Calculated properties

* interstitial H in amorphous InGaZnO4 of low density (4.75 g/cm³), mean over 4 sites with 1 Ga around the site: HSE (remark: a learned potential made the glass; not checked against measurements; in r2SCAN it would probably ionise first at some sites; a larger cell would probably lower r2SCAN's barrier at some sites) easiest single-hop barrier for conversion of metal-bound hydrogen to hydroxyl, charge state -1 1.76 eV
* sinoite (disilicon dinitride oxide), carbon atom occupying a nitrogen lattice site paired with a hydrogen interstitial, charge -1, spin 1/2, about C1 symmetry, nucleus: Si with 1 O at 1.64 Å, 2 N at 1.73 to 1.74 Å and 1 C at 1.78 Å, 2.44 Å from the atom with the most spin: HSE (remark: this charge is never the stable one) net unpaired spin inside the atomic Voronoi polyhedron 0.025 electrons, N_p↑ − N_p↓ in the atom's PAW sphere 0.007 electrons, d contribution to the site's PAW-sphere spin magnetisation 0.006 electrons
* Ag in Fm-3m, Ti on Ag's site next to a vacancy of Ag, in the lowest form on its migration path: r²SCAN (remark: a rival form or path lies close; a doubtful electronic state; the same calculation in PBEsol missed its lab check) minimum principal component of the elastic dipole tensor (positive = expansive) -3.3 eV, intermediate principal elastic dipole component (sign convention: positive = expansive) -3.1 eV, elastic dipole tensor, max. principal value (> 0 for expansion) -3.1 eV
* amorphous Al2O3 surface with an OH density of 7.2 nm⁻², inhibitor layer of hexanethiol (bound by HexSH + OH* → C6H13S* + H2O), in-plane cell area 1.11 nm², areal density of 0.9 molecules/nm²: r2SCAN+rVV10 (remark: one patch of a glass that a learned potential made; the slab has a lower form) highest occupied state of the slab referenced to the vacuum level -5.30 eV, slab CBM position on the absolute (vacuum) energy scale -2.29 eV
* one extra Cu atom in amorphous SiC:H containing 42% H, charge: 0, configurational average over supercells: r²SCAN (remark: the glass is a bond-switching model) M_tot (migration transition state) 1 μB, d_min(Cu–X), X = any atom, migration saddle point 1.84 Å, strain energy of the amorphous host at the migration saddle point 1.42 eV
* splitting of an adsorbed C2H6 molecule into 2 CH3 adspecies on Al/Co-terminated CoAl(110): r2SCAN+rVV10//rev-vdW-DF2 (remark: the same calculation in rev-vdW-DF2 missed its lab check; only an estimate, as no saddle converged; the slab's lower magnetic state isn't used) transition-state energy relative to the adsorbed reactant 2.37 eV, transition-state level on the energy profile, with the gas-phase reactant as zero 2.12 eV
* amorphous indium gallium zinc oxide with an atomic ratio of In:Ga:Zn = 3:1:2, In atom (bonded to 5 O; 3.09 Å from the defect) at an O vacancy (charge 0; the missing O was bonded to 3 In and 1 Zn; nearest metals Zn at 1.6 Å, In at 1.9 Å, In at 2.5 Å, In at 2.9 Å and In at 3.1 Å): r²SCAN (remark: such values missed their lab check, which had only other elements; a learned potential made the glass; it may ionize in a larger cell) ¹¹⁵In quadrupolar coupling constant C_Q 285 MHz, quadrupolar asymmetry parameter η_Q 0.79
* an isolated pair of neutral Be and K atoms, lowest electronic state found, spin-unrestricted: scalar-relativistic r2SCAN N↑ − N↓ at 0.3 Å separation 3, N↑ − N↓ at 0.35 Å separation 3, N↑ − N↓ at 0.4 Å separation 3, N↑ − N↓ at 0.45 Å separation 3, N↑ − N↓ at 0.5 Å separation 3, N↑ − N↓ at 0.6 Å separation 3